DFT results

r2SCAN meta-GGA predicts that La$_{3}$AuO$_{6}$ [P2/m, #10] (at 300 K) has a lattice thermal conductivity (a) of 3.1 W/(m K), a lattice thermal conductivity (b) of 3.5 W/(m K) and a lattice thermal conductivity (c) of 1.9 W/(m K).
Experiment gives SrSO4 (celestite, Pnma) a thermal conductivity of 1.88 W/(m K) (single crystal, 273 K, crystal orientation unknown). r2SCAN meta-GGA predicts that SrSO$_{4}$ [P2$_{1}$/c, #14] (at 300 K) has a lattice thermal conductivity of 2.0 W/(m K), an isotopically pure lattice thermal conductivity of 2.0 W/(m K), a lattice thermal conductivity in 100 nm grains of 1.7 W/(m K), a lattice thermal diffusivity of 0.94 mm²/s and a heat capacity weighted anharmonic linewidth percent of frequency of 2.2.
r2SCAN meta-GGA predicts that AgP$_{2}$O$_{6}$ [Cmcm, #63] (at 600 K) has a lattice thermal conductivity of 2.8 W/(m K), an isotopically pure lattice thermal conductivity of 2.8 W/(m K), a lattice thermal conductivity in 100 nm grains of 2.7 W/(m K), a lattice thermal diffusivity of 1.0 mm²/s, an isochoric heat capacity of 2.82 MJ/(m³ K) and a heat capacity weighted anharmonic linewidth percent of frequency of 4.6.
r2SCAN meta-GGA gives CaB5O7F3 [Cmc21] (at 300 K) a lattice thermal conductivity (a) of 2.7 W/(m K), a lattice thermal conductivity (b) of 1.9 W/(m K) and a lattice thermal conductivity (c) of 2.9 W/(m K).
r2SCAN meta-GGA predicts that La(CO3)(OH) [P212121] (at 300 K) has a lattice thermal conductivity (a) of 2.5 W/(m K) and a lattice thermal conductivity (b) of 2.0 W/(m K).
r²SCAN+U predicts that kieserite-type CoSO$_{4}$·H$_{2}$O (at 300 K) has a lattice thermal conductivity (a) of 5.0 W/(m K), a lattice thermal conductivity (b) of 4.2 W/(m K) and a lattice thermal conductivity (c) of 4.1 W/(m K).
Experiment gives Mg3Si2O5(OH)4 (P31m) a thermal conductivity of 2.33 W/(m K) (lizardite, 298 K). r²SCAN+rVV10 gives Mg$_{3}$Si$_{2}$O$_{5}$(OH)$_{4}$ [P31m, #157] (at 300 K) a lattice thermal conductivity (a) of 24 W/(m K) and a lattice thermal conductivity (b) of 24 W/(m K).
Measurements on Ca3Al2Si3O12 (Ia-3d) find a thermal conductivity of 5.644 W/(m K) (grossular). r2SCAN meta-GGA predicts that Ca$_{3}$Al$_{2}$Si$_{3}$O$_{12}$ garnet (at 300 K) has a lattice thermal conductivity of 11 W/(m K), an isotopically pure lattice thermal conductivity of 11 W/(m K), a lattice thermal conductivity in 100 nm grains of 6.2 W/(m K), a lattice thermal diffusivity of 4.0 mm²/s, an isochoric heat capacity of 2.64 MJ/(m³ K) and a heat capacity weighted anharmonic linewidth percent of frequency of 0.93.